Crystal	System	Theory	Remark	E$_{vac}$ − E$_F$ [eV]
MoReS$_4$	2D sheet	r2SCAN	-	4.6
GaSbTe3	sheet	PBE	-	5.0
VS$_2$	2D sheet, +1.2% in-plane biaxial strain	r2SCAN	doubtful	5.5
NbWSe3S	sheet	SCAN	-	5.6
SnSeTe	2D sheet	r2SCAN	doubtful	5.1
ZrSnSe$_4$	2D sheet, +1.2% in-plane uniaxial strain perpendicular to the shortest lattice vector	PBEsol	-	6.0
C	2D sheet, +0.8% in-plane biaxial strain	AM05	doubtful	4.5
ZnAl$_2$S$_4$	2D sheet	MS2	doubtful	6.8
NbSn$_2$STe$_4$Se	2D sheet	PBE	-	5.1
WNbS$_4$	2D sheet	PW91	-	6.0
CdO	2D sheet, +2.4% in-plane biaxial strain	LDA	-	4.8
TaSe2	sheet, +3% uniaxial strain along a shortest lattice vector	PBEsol	-	5.5
MoReSe4	sheet, -1.6% uniaxial strain in its plane, at right angles to a shortest lattice vector	LDA	-	4.5
ReMo2S3Se3	nanosheet	r2SCAN	doubtful	4.2
TiSSe	2D sheet	PBEsol	-	5.6
MoS$_2$	2D sheet	PBEsol	-	5.1